First-principles data

[r2SCAN+rVV10] Bi3SbI4 in Cm: formation energy = -0.3 eV/atom
[r²SCAN] YbUN2 in I41/amd: formation energy = -1.6 eV/atom